Simulation summary

Al2SeTe2 monolayer, α-In2Se3 structure, tellurium-aluminum-selenium-aluminum-tellurium from the bottom, coherent polarization switching at fixed lattice, from fourfold-coordinated metal at the bottom and sixfold at the top, s = path length over all atoms by r2SCAN+rVV10 (remark: not checked against measurements) → energy relative to the start at s = 2.04 Å 114.4 meV per 5-atom cell, energy relative to the start at s = 2.29 Å 114.9 meV per 5-atom cell